DFT results

Sn9Si7 (space group P3m1, #156), -1.5% (0001) biaxial strain
functional: HSE06 hybrid DFT
calculated band gap: 0.00 eV

CaRuAs (space group P4/nmm, #129)
functional: rVV10+SOC
density of states within about 0.2 eV of the Fermi level: 0.797 states/eV per atom